SCAN0 predicts that K2Cs4SbP in P-6m2 (+1% strain applied along the [0001] axis) has a calculated lowest direct band-gap energy E_dir of 1.554 eV.